{"compound": "Si₃H₈* → SiH₃SiHSiH₃* + H* on Ni/Si-terminated NiSi(111) with 2.6 preadsorbed PF₃ per nm²", "system": "1.16 nm² cell", "method": "r2SCAN+rVV10//rev-vdW-DF2", "remark": "the same calculation in rev-vdW-DF2 missed its lab check on clean surfaces' barriers", "E_a of the reverse step, with the products adsorbed apart as the reference [eV]": 1.65}